Computed values

formula & case & theory & remark & result \\
\hline
the aqueous cleavage of the Si-H bond of Si(SiH3)3-H (a cluster model of silicon) by HF2⁻ & 1 further explicit water, etchant at 1 mol/L, associative path & ωB97M-V/SMD//B3LYP-D4 & this method missed its lab check; rough, as its top isn't a saddle; with so few waters the barrier may be far off & gas-phase electronic component of the free-energy barrier at 25 °C 34.9 kJ mol⁻¹; ΔΔG‡_solv (continuum model, 25 °C) 12.7 kJ mol⁻¹; zero-point component ΔE$_{ZPE}$ of the Gibbs activation energy at 25 °C -2.3 kJ mol⁻¹; ΔH$_{therm}$ contribution to ΔG‡(25 °C) 5.0 kJ mol⁻¹; entropic barrier −TΔS‡ at 25 °C 39.1 kJ mol⁻¹ \\
aqueous cleavage of the Ga-O bond of Ga(OH)2(H2O)-OIn(OH)2(H2O) (a cluster model of an oxide of In, Ga, Zn or Sn, such as IGZO or ITO) by H2O2 (keeping its O-O bond) & 3 additional explicit waters, etchant concentration 1 mol/L, via initial coordination of the entering group to the metal & ωB97M-V/SMD//B3LYP-D4 & this method missed its lab check; the metal has fewer neighbors than in many solids, so may react far more easily than its film; the metal may hold too few waters; ωB97M-V's barriers on metals are below measured ones; forms with a further bridge, which can be much lower, were left out & gas-phase electronic component of the free-energy barrier at 25 °C 133.1 kJ mol⁻¹; ΔΔG‡_solv (continuum model, 25 °C) -87.0 kJ mol⁻¹; zero-point component ΔE$_{ZPE}$ of the Gibbs activation energy at 25 °C -6.8 kJ mol⁻¹; ΔH$_{therm}$ contribution to ΔG‡(25 °C) 1.6 kJ mol⁻¹; entropic barrier −TΔS‡ at 25 °C -1.8 kJ mol⁻¹ \\
oxidation by aqueous H$_{2}$O$_{2}$ of the Si–Si bond in silicon modeled as a SiF$_{3}$–SiH$_{2}$OH cluster & 3 additional explicit water molecules, 1 M etchant, stepwise oxidation & ωB97M-V/SMD//B3LYP-D4 & this method missed its lab check & gas-phase electronic component of the free-energy barrier at 25 °C -50.3 kJ mol⁻¹; ΔΔG‡_solv (continuum model, 25 °C) 42.2 kJ mol⁻¹; zero-point component ΔE$_{ZPE}$ of the Gibbs activation energy at 25 °C 2.3 kJ mol⁻¹; ΔH$_{therm}$ contribution to ΔG‡(25 °C) -3.3 kJ mol⁻¹; entropic barrier −TΔS‡ at 25 °C 60.0 kJ mol⁻¹ \\
Si–O bond cleavage in Si(OH)$_{3}$-OH by H2O in the aqueous phase & pure water, 4 explicit water molecules added, via the associative pathway & ωB97M-V/SMD//B3LYP-D4 & this method missed its lab check & gas-phase electronic component of the free-energy barrier at 25 °C -4.3 kJ mol⁻¹; ΔΔG‡_solv (continuum model, 25 °C) 19.0 kJ mol⁻¹; zero-point component ΔE$_{ZPE}$ of the Gibbs activation energy at 25 °C 17.6 kJ mol⁻¹; ΔH$_{therm}$ contribution to ΔG‡(25 °C) -7.3 kJ mol⁻¹; entropic barrier −TΔS‡ at 25 °C 63.0 kJ mol⁻¹ \\
aqueous cleavage of the Si-N bond of Si(SiH3)2(NH2)-NHSiH3 (a cluster model of silicon-rich nitride) by water (helped by H3PO4) & 3 extra explicit H2O, [etchant] = 1 M, associative pathway & ωB97M-V/SMD//B3LYP-D4 & this method missed its lab check; probably overstates the barrier, as another protonated group would leave first; ωB97M-V's Si-N barriers are far below those from measured etch rates & gas-phase electronic component of the free-energy barrier at 25 °C 103.1 kJ mol⁻¹; ΔΔG‡_solv (continuum model, 25 °C) -70.9 kJ mol⁻¹; zero-point component ΔE$_{ZPE}$ of the Gibbs activation energy at 25 °C 0.3 kJ mol⁻¹; ΔH$_{therm}$ contribution to ΔG‡(25 °C) -3.6 kJ mol⁻¹; entropic barrier −TΔS‡ at 25 °C 8.0 kJ mol⁻¹ \\
the aqueous oxidation of the Ge-Ge bond of Ge(SiH3)2(OH)-GeH3 (a cluster model of SiGe) by H2O2 & 3 further explicit waters, etchant at 1 mol/L, one-step oxidation & ωB97M-V/SMD//B3LYP-D4 & this method missed its lab check; ωB97M-V's barriers for Ge and SiGe are far above those from measured etch rates & gas-phase electronic component of the free-energy barrier at 25 °C 26.8 kJ mol⁻¹; zero-point component ΔE$_{ZPE}$ of the Gibbs activation energy at 25 °C 2.8 kJ mol⁻¹; ΔH$_{therm}$ contribution to ΔG‡(25 °C) -3.3 kJ mol⁻¹ \\
wet chemical oxidation of the Al-N bond in AlN (cluster model AlCl2(H2O)-NH2) by aqueous H2O2 & 3 more waters included explicitly, 1 mol dm⁻³ etchant, oxidation proceeds stepwise & ωB97M-V/SMD//B3LYP-D4 & this method missed its lab check; B3LYP-D4 and ωB97M-V disagree, so the saddle may be misplaced; probably too high, as this functional overestimates saddles with a long O-O bond; the metal has fewer neighbors than in many solids, so may react far more easily than its film; the metal may hold too few waters; ωB97M-V's barriers on metals are below measured ones & gas-phase electronic component of the free-energy barrier at 25 °C 143.6 kJ mol⁻¹; ΔΔG‡_solv (continuum model, 25 °C) 33.6 kJ mol⁻¹; zero-point component ΔE$_{ZPE}$ of the Gibbs activation energy at 25 °C -10.2 kJ mol⁻¹; ΔH$_{therm}$ contribution to ΔG‡(25 °C) 1.2 kJ mol⁻¹; entropic barrier −TΔS‡ at 25 °C -3.5 kJ mol⁻¹ \\
aqueous cleavage of the Si-N bond of SiCl(OH)2-NHSiH3 (a cluster model of nitride with leftover Cl) by F⁻ with NH4⁺ & 3 additional explicit water molecules, 1 M preassociated etchant, associative pathway & ωB97M-V/SMD//B3LYP-D4 & this method missed its lab check; ωB97M-V's Si-N barriers are far below those from measured etch rates & gas-phase electronic component of the free-energy barrier at 25 °C 52.5 kJ mol⁻¹; ΔΔG‡_solv (continuum model, 25 °C) 14.0 kJ mol⁻¹; zero-point component ΔE$_{ZPE}$ of the Gibbs activation energy at 25 °C -8.3 kJ mol⁻¹; ΔH$_{therm}$ contribution to ΔG‡(25 °C) -5.4 kJ mol⁻¹; entropic barrier −TΔS‡ at 25 °C 13.3 kJ mol⁻¹ \\